Simulation summary

Compound; Symmetry; Theory; Remark; Formation energy from the elements [eV atom⁻¹]
Co5Ag6Cu; P3m1; MACE-MPA-0 (machine-learned potential); -; 0.28
Hf5C2N3; R-3m; rVV10; doubtful: it includes the strain energy of another functional's geometry; -1.49
Lu2Zn17; R-3m; DFT-PBE; -; -0.19
KYS2; R-3m; DFT (LDA); doubtful: it includes the strain energy of another functional's geometry; -2.04